## Cs adatom on free-standing bicrystalline graphene with a pentagon-heptagon tilt boundary, θ = 21.8°, where it lands
r2SCAN+rVV10 results
remark: this method missed its lab check
distance from the sheet's mid-plane: 2.87 Å

## isolated B⁰–Tl⁰ atom pair, lowest electronic state found, spin-unrestricted
scalar-relativistic r2SCAN results
expectation value of S² (0.2 Å apart): 0.00
expectation value of S² (0.25 Å apart): 0.00
expectation value of S² (0.3 Å apart): 0.00
expectation value of S² (0.35 Å apart): 0.00
expectation value of S² (0.4 Å apart): 0.00
expectation value of S² (0.45 Å apart): 0.00

## wurtzite AlN doped with 33.3% Gd on the cation sites, (0001) film at -3% biaxial strain, one quasi-random Al32Gd16N48 cell, lowest unconstrained path found for polarization reversal in 48 formula units
HSE06 on r2SCAN+rVV10 geometries results
remark: 4f levels left out
calculated band gap (at the transition state): 3.68 eV

## Br-atom loss on electron ionization of gaseous TeBr(NH₂) (products: Te(NH₂)⁺ + Br + 2 e⁻)
ωB97M-V//ωB97X-D3(BJ) results
remark: not checked against measurements; a ground state's spin is unsure
thermochemical threshold energy at 0 K: 10.34 eV

## NiSi [Pnma], gallium diffusion via vacancies, on Si's site, paired with a vacancy of Si, axes b < a < c, rich limits set by the pure elements or spontaneous vacancies, ignoring other compounds
PBEsol on r2SCAN geometries results
remark: the same calculation in r2SCAN missed its lab check; an upper bound; diffusion in real samples may be far faster
activation energy of diffusion with equilibrium vacancies (Ni-rich): 2.56 eV
activation energy of diffusion with equilibrium vacancies (Si-rich): 3.74 eV

## molecularly adsorbed cyclohexa-1,3-diene on molybdenum (111), chd: 1,3-cyclohexadiene
detailed balance with unit sticking on rev-vdW-DF2 results
remark: this method missed its lab check on binding energies
log10 of the desorption rate constant in s⁻¹ (200 °C): -8.6
log10 of the desorption rate constant in s⁻¹ (300 °C): -4.0
log10 of the desorption rate constant in s⁻¹ (400 °C): -0.8

## TiN (100), bare, (1-ethyl-1,4-cyclohexadiene)(ethylbenzene)ruthenium adsorbed on a full inhibitor layer of acetic acid (bound by AcOH → C2H3O2* + ½ H2; 5.6 per nm²), less one molecule per cell,, 1.78 nm² cell
r2SCAN+rVV10 results
remark: not checked against measurements
molecular adsorption energy (negative if bound): -1.15 eV

## P21/c Hf₀.₅Zr₀.₅O₂ with 12.5% of the cations replaced by Ga and 12.5% by Nb, stress-free, one quasi-random Hf12Zr12Ga4Nb4O64 cell
DFT (PBEsol) results
mean static permittivity (at fixed strain): 21.5
lowest principal static permittivity (at fixed strain): 17.9
middle principal static permittivity (at fixed strain): 22.3
highest principal static permittivity (at fixed strain): 24.3

## the gas-phase dissociation ScFCl2⁻ → ScCl2⁻ + F
ωB97M-V//ωB97X-D3(BJ) results
remark: not checked against measurements
dissociation energy at 0 K: 6.71 eV

## gaseous SiHF2Cl, name: chlorodifluorosilane
B2GP-PLYP-D3(BJ)//ωB97X-D3(BJ) results
vertical ionization energy: 12.79 eV
adiabatic ionization energy: 12.12 eV

## otherwise H-terminated Ge(001)-(2×1), reaction SiH2* → Si* + H2(g) (elimination from an adsorbed fragment; the group's H leaves with one of its own H atoms) bridging neighbouring atoms of two dimers in one row (Ge and Ge), 2.56 nm² cell
rev-vdW-DF2//r2SCAN+rVV10 results
remark: not checked against measurements
activation barrier: 1.84 eV
reverse barrier (from the adsorbed products): 0.82 eV

## gas-phase reaction [InMe2(OH)]2 → 2 InMe2(OH)
PBE0-D3(BJ) results
remark: not checked against measurements
dissociation enthalpy at 298 K: 192.0 kJ/mol
reaction entropy at 298 K and 1 bar: 201 J/(mol K)

## single Co adatom on Ru(0001) covered by one pseudomorphic Ag layer
DFT (PBEsol) results
remark: not checked against measurements; the added element's arrangement is assumed
hopping diffusion barrier in the easiest direction: 0.069 eV

## polar orthorhombic (Pca21) ZrO2 with Gd on 3.12% of the cation sites and Nb on 3.12% of the cation sites, stress-free, one quasi-random Zr30GdNbO64 cell, single domain, axis 1 the long one and 3 along the polarization as counted from fluorite
HSE06 hybrid DFT results
remark: not checked against measurements
elastic constant C11: 330 GPa
elastic constant C22: 395 GPa
elastic constant C33: 387 GPa
elastic constant C23: 128 GPa
elastic constant C13: 94 GPa
elastic constant C12: 126 GPa

## 4H-CSi, interstitial gold (Auᵢ), net spin 1 μB at charge +2 and 0 μB at charge +1, in a metastable form at charge +1
HSE06 hybrid DFT results
transition level above valence band (+2/+1): 0.48 eV
transition level below conduction band (+2/+1): 2.66 eV

## gas-phase dissociation GaF3(NCMe) → GaF2(NCMe) + F, NCMe: acetonitrile
PBE0-D3(BJ)//ωB97X-D3(BJ) results
remark: not checked against measurements
bond dissociation energy at 0 K: 5.46 eV